Simulation summary

Q: What does PBEsol give for Zn2SnGeO6 in Ima2, #46 (remark: doubtful: it includes the strain energy of another functional's geometry)?
A: The mixing enthalpy with respect to Ibam ZnGeO3 and Ibam ZnSnO3 is -3.633 meV atom⁻¹.